First-principles data

When a (110)-oriented film of Cs2CrF6 (about 13 Å thick) is calculated with PBEsol, the largest spin moment on one atom is 1.753 μB.
We ran SevenNet-l3i5 (machine-learned potential) on MgYCo3Cu (R3m) and found that its transverse speed of sound in a polycrystal is 2.530 km/s and its elastic Debye temperature is 345.5 K.
When Ag substituting for Pd (site 2 of 3) in PtPd5 (P-6m2) (1 in 45) is calculated with PBEsol, the density of states within about 0.4 eV of the Fermi level is 1.802 states/eV per atom.
When monoclinic SrCaSiGeN2 (Pm, No. 6) is calculated with PBEsol (remark: doubtful: the cell and its end members may not have kept one structure), the energy of mixing from SrCaGe2N2 and SrCaSi2N2 in the P21/m structure is 8.936 meV/atom.
When the (100) surface of MgAg2GeTe4 (I-42m) (12.7 Å film) is calculated with WC (remark: doubtful: it includes the strain energy of another functional's geometry), the surface energy is 0.49 J/m2.
We ran PBEsol+DMFT on orthorhombic Hf3NiO (Cmcm, No. 63) and found that its largest lasting moment of a d shell in the paramagnet is 0.029 μB, its largest instantaneous moment of a d shell is 1.064 μB and its mass enhancement of the quasiparticles is 1.050.
When a Rh_V^{×} center in tetragonal ZrVRh6 (P4/mmm, No. 123) (32-atom cell) is calculated with HISS, the density of states within about 0.4 eV of the Fermi level is 0.541 states/eV per atom.
When the (100) monoclinic SrZn3 surface (C2/m, No. 12) (6.1 Å film) is calculated with r2SCAN, the density of states within about 0.4 eV of the Fermi level is 0.576 states/eV per atom.
We ran PBEsol+DMFT on a nanosheet of trigonal TiSn2S6 (P-31m, No. 162) (1 layer) and found that its largest lasting moment of a d shell in the paramagnet is 0.061 μB and its largest instantaneous moment of a d shell is 1.381 μB.
When a neutral C interstitial in HfZrCoSi2 (C2/m) (30-atom cell) is calculated with HSE06, the density of states within about 0.4 eV of the Fermi level is 0.362 states/eV per atom.
When a Se_Br center in hexagonal CaHSBr (P63mc, No. 186) (1 in 18) is calculated with r²SCAN+D4, the net spin moment of the cell is 1 μB and the largest spin moment on one atom is 0.687 μB.
When Hf substituting for Zr (7-fold site) in Zr5Ge4 (P63/mcm) (1 in 20) is calculated with PET-OMat-S (machine-learned potential), the substitution energy is 0.28 eV.
We ran r²SCAN+SOC on the (100) tetragonal Ta2WTiC4 surface (I-4m2, No. 119) (6.6 Å film) and found that its density of states within about 0.2 eV of the Fermi level is 0.394 states/eV per atom.
We ran HSE06 on monoclinic La2HfO5 (C2/c, No. 15) and found that its lattice constant a is 11.73 Å, its lattice constant b is 5.611 Å and its lattice constant c is 7.868 Å.
When a Sb_S center (site 1 of 7) in trigonal Ta2Sn2S7Se (P3m1, No. 156) (1 in 28) is calculated with r²SCAN+D3(BJ), the lattice constant a is 3.535 Å, the lattice constant c is 24.16 Å, the mean distance from the doped site to its 3 nearest neighbours is 2.850 Å and the change in volume per atom is 1.309 %.
When the (0001) trigonal Cs2TaBr6 surface (P-3m1, No. 164) (12.5 Å film) is calculated with MS0, the work function is 3.37 eV.